At the DFT-PBEsol level, MgRb2ClBr3 (100) (space group Immm) (7.5 Å film) shows an IP of 5.49 eV.

According to PET-OMat-S+D3(BJ) (machine-learned potential), MgCa3F8 (space group Immm) has a volume of 14.8 Å3/atom.

At the r²SCAN+SOC level, PdCo5 (space group P4/mmm) shows a magnetization M of 1.59 Bohr magnetons per atom.

According to DFT-r2SCAN, AlPd2Y2 (101) (space group P4/mbm) (11.7 Å film) has an average distance from each atom to its closest neighbor of 2.727 Å, a geometric slab thickness excluding atomic radii of 10.87 Å and a minimum interatomic distance of 2.496 Å.

According to DFT-HSE06, a neutral missing Zn atom in In2ZnSe4 (space group P-42m) (28-atom cell) has a theoretical width of the largest electronic gap close to E_F of 1.238 eV, a theoretical energy gap between occupied and unoccupied states of 1.238 eV, a M_tot per cell of 2 μ_B and a maximum spin magnetic moment on a single atom of 0.355 μ_B. In experiments on undoped In2ZnSe4 (phase not stated), the band gap is 1.82 eV (single crystal, photoelectric measurements).

According to r²SCAN+rVV10+SOC, a neutral Ta-on-Nb antisite (site 1 of 2) in TiNb2Ta2C5 (space group R3m) (40-atom cell) has a D(E) averaged from about 0.4 eV below to about 0.4 eV above E_F of 0.313 states/eV per atom.

According to DFT-r2SCAN, Zn3Cu2Ni (10-10) (space group P-3m1) (10.6 Å film) has an average distance from each atom to its closest neighbor of 2.435 Å, a geometric slab thickness excluding atomic radii of 9.216 Å and a minimum interatomic distance of 2.350 Å.

According to DFT-PBEsol, a neutral Ga vacancy (site 1 of 3) in Ga3Al3P4As2 (space group P3m1) (48-atom cell) (remark: doubtful: the moment doesn't fit the electron count, so bands are partly filled on this k-mesh) has a M_tot per cell of 0.778 μ_B and a maximum spin magnetic moment on a single atom of 0.225 μ_B.

According to DFT-PBEsol, Sn2Se3 (001) (space group Pnma) (14.3 Å film) has a surface energy per unit area of 0.12 J/m^2.

According to DFT-PBEsol, SnZn8Sr4GeSi6 (space group I-42m) has a D(E) averaged from about 0.4 eV below to about 0.4 eV above E_F of 0.184 states/eV per atom and a formation energy referenced to the P-4m2 phases of Sr2Zn4GeSi3 and Sr2Zn4SnSi3 of 0.983 meV/atom.

According to optPBE-vdW, Ru2HoSi2 (space group I4/mmm) has a D(E) averaged from about 0.2 eV below to about 0.2 eV above E_F of 1.053 states/eV per atom, an electron spin polarization in an energy window around E_F of -49.82 % and a maximum spin magnetic moment on a single atom of 3.592 μ_B. Experimentally, it has an ordered moment of 9.25 μB (for Ho).

At the DFT-r2SCAN level, the (110) surface of Ta4Mn (space group I4/m) (10.2 Å film) shows a theoretical VBM–CBM gap of 0.00 eV.

According to r²SCAN+SOC, IrGe2 (110) (space group Fm-3m) (12.5 Å film) has a theoretical VBM–CBM gap of 0.00 eV.

According to DFT-PBEsol, Mo10NbTi3Ta2 (space group Amm2) has a K_0 of 228 GPa.

At the r²SCAN+SOC level, SnAgYTe3 (010) (space group P21/m) (8.5 Å film) (remark: doubtful: it includes the strain energy of another functional's geometry) shows a surface energy per unit area of 0.33 J/m^2.

At the DFT-r2SCAN level, Cu2Fe3Ni3 (space group Cmmm) shows a formation enthalpy of 0.02 eV per atom.

At the DFT-r2SCAN level, a neutral La vacancy (13-fold site) in La4Ni3Sb8 (space group P-4m2) (30-atom cell) shows a D(E) averaged from about 0.4 eV below to about 0.4 eV above E_F of 0.563 states/eV per atom.

At the PBEsol+D3(BJ) level, a neutral missing Ga atom (next to 1 As, 2 P and 1 Sb) in Ga8P6AsSb (space group Amm2) (32-atom cell) shows a theoretical energy gap between occupied and unoccupied states of 0.000 eV.

According to BEEF-vdW, CoY3 (space group Pnma) has a D(E) averaged from about 0.4 eV below to about 0.4 eV above E_F of 1.168 states/eV per atom.

According to r²SCAN+D3(BJ)-ATM, the (110) surface of Y8RuCu2 (space group C2/m) (9.6 Å film) has a theoretical VBM–CBM gap of 0.00 eV.

According to r²SCAN+rVV10, V2MnBaLi2O8 (space group P-3) has a maximum spin magnetic moment on a single atom of 4.287 μ_B.

According to DFT-HSE06, CoIr2Mo (100) (space group I4/mmm) (7.6 Å film) has a D(E) averaged from about 0.2 eV below to about 0.2 eV above E_F of 0.564 states/eV per atom, an electron spin polarization in an energy window around E_F of -10.18 % and a maximum spin magnetic moment on a single atom of 2.200 μ_B.

At the evGW@r²SCAN level, Cd substituting for Mg in BeMgSi2P4 (space group I-4) (1 in 4) shows a theoretical width of the largest electronic gap close to E_F of 2.071 eV and a theoretical energy gap between occupied and unoccupied states of 2.071 eV.

At the DFT-HSE06 level, a neutral missing Mo atom in MoW2Se2Te4 (space group P3m1) (36-atom cell) shows a theoretical energy gap between occupied and unoccupied states of 0.000 eV.